At the PBEsol level, CdZrO3 [No. 62] shows a Hill-averaged shear modulus G_H of 72.58 GPa, a modulus of elasticity (Hill average) of 191.8 GPa, a ν_VRH of 0.321, a v_L (polycrystal) of 6.423 km/s and a polycrystalline shear wave velocity of 3.297 km/s.
According to SevenNet-0+D3(BJ) (machine-learned potential), ZnSnN2 [No. 14] has a Hill-averaged shear modulus G_H of 48.91 GPa, a modulus of elasticity (Hill average) of 130.3 GPa, an energy relative to the R3m phase of -13.68 meV/atom, a ν_VRH of 0.333, a v_L (polycrystal) of 5.625 km/s and a polycrystalline shear wave velocity of 2.817 km/s.
At the vdW-DF-cx level, MgGeS2 [P4/mmm] shows a Hill-averaged shear modulus G_H of 48.58 GPa, a modulus of elasticity (Hill average) of 118.2 GPa, an elastic modulus C11 of 136.2 GPa, an elastic modulus C12 of 56.73 GPa, an elastic modulus C13 of 17.26 GPa and an elastic modulus C33 of 169.9 GPa.
According to PBEsol, CoPt5Zn4 [No. 123] has a Hill-averaged shear modulus G_H of 80.37 GPa, a modulus of elasticity (Hill average) of 214.0 GPa, an elastic modulus C11 of 360.8 GPa, an elastic modulus C12 of 109.2 GPa, an elastic modulus C13 of 178.1 GPa and an elastic modulus C33 of 257.3 GPa.
At the PET-OMat-S (machine-learned potential) level, WMnPd4 [P4/mmm] (remark: not the ground state) shows a Hill-averaged shear modulus G_H of 59.40 GPa, a modulus of elasticity (Hill average) of 152.3 GPa, an elastic modulus C11 of 223.5 GPa, an elastic modulus C12 of 19.07 GPa, an elastic modulus C13 of 97.58 GPa and an elastic modulus C33 of 176.2 GPa.
At the PET-OMat-S (machine-learned potential) level, FePdNi [No. 63] shows a Hill-averaged shear modulus G_H of 91.57 GPa, a modulus of elasticity (Hill average) of 186.8 GPa, an energy relative to the Amm2 phase of 1.65 meV/atom, a ν_VRH of 0.020, a v_L (polycrystal) of 4.323 km/s and a polycrystalline shear wave velocity of 3.026 km/s.
According to PET-MAD-S 1.6 (machine-learned potential), ordered Ba0.5Ca0.5F [No. 166] has a Hill-averaged shear modulus G_H of 23.60 GPa, a modulus of elasticity (Hill average) of 59.48 GPa, an elastic modulus C11 of 73.48 GPa, an elastic modulus C12 of 22.73 GPa, an elastic modulus C13 of 24.42 GPa and an elastic modulus C33 of 82.81 GPa.
At the r2SCAN level, Cs2NaTbCl6 [No. 225] shows a Hill-averaged shear modulus G_H of 12.36 GPa, a modulus of elasticity (Hill average) of 31.12 GPa, an elastic modulus C11 of 43.49 GPa, an elastic modulus C12 of 10.50 GPa, an elastic modulus C44 of 10.18 GPa and a largest local magnetic moment (spin contribution) of 5.930 Bohr magnetons.
According to PET-OMat-S (machine-learned potential), PtZn2Ga [No. 194] has a Hill-averaged shear modulus G_H of 37.85 GPa, a modulus of elasticity (Hill average) of 102.2 GPa, an elastic modulus C11 of 187.1 GPa, an elastic modulus C12 of 114.0 GPa, an elastic modulus C13 of 60.99 GPa and an elastic modulus C33 of 180.5 GPa.
According to PET-OMat-S (machine-learned potential), Hf3Nb [No. 63] has a Hill-averaged shear modulus G_H of 39.56 GPa, a modulus of elasticity (Hill average) of 106.1 GPa, a ν_VRH of 0.341, a v_L (polycrystal) of 3.670 km/s, a polycrystalline shear wave velocity of 1.802 km/s and a θ_D from elastic constants of 216.9 K.
According to MACE-MPA-0 (machine-learned potential), RuIrNi2Cu8 [No. 139] has a Hill-averaged shear modulus G_H of 57.56 GPa, a modulus of elasticity (Hill average) of 154.2 GPa, an elastic modulus C11 of 216.1 GPa, an elastic modulus C12 of 143.7 GPa, an elastic modulus C13 of 140.6 GPa and an elastic modulus C33 of 175.0 GPa.
At the vdW-DF2 level, Mg6Te5Se [No. 12] shows a Hill-averaged shear modulus G_H of 27.18 GPa, a modulus of elasticity (Hill average) of 66.74 GPa, a ν_VRH of 0.228, a v_L (polycrystal) of 4.211 km/s and a polycrystalline shear wave velocity of 2.501 km/s.
According to SevenNet-0 (machine-learned potential), Mn3SnGe2 [No. 191] has a Hill-averaged shear modulus G_H of 44.83 GPa, a modulus of elasticity (Hill average) of 118.5 GPa, an elastic modulus C11 of 162.1 GPa, an elastic modulus C12 of 70.27 GPa, an elastic modulus C13 of 88.24 GPa and an elastic modulus C33 of 180.8 GPa.
According to vdW-DF2, LaH2Br [No. 166] has a Hill-averaged shear modulus G_H of 19.12 GPa, a modulus of elasticity (Hill average) of 47.43 GPa, an elastic modulus C11 of 95.25 GPa, an elastic modulus C12 of 25.88 GPa and an elastic modulus C13 of 8.93 GPa.
According to SevenNet-l3i5+D3(BJ) (machine-learned potential), Sr2SiPtO6 [No. 87] has a Hill-averaged shear modulus G_H of 50.35 GPa, a modulus of elasticity (Hill average) of 138.4 GPa, an elastic modulus C11 of 281.4 GPa, an elastic modulus C12 of 110.5 GPa, an elastic modulus C13 of 153.5 GPa and an elastic modulus C33 of 250.8 GPa.
At the r2SCAN level, VCo2Pb [No. 139] (on the lattice of VCo2Ge) (remark: doubtful) shows a Hill-averaged shear modulus G_H of 106.2 GPa, a modulus of elasticity (Hill average) of 291.2 GPa, a ν_VRH of 0.371, a v_L (polycrystal) of 6.242 km/s, a polycrystalline shear wave velocity of 2.823 km/s and a θ_D from elastic constants of 417.3 K.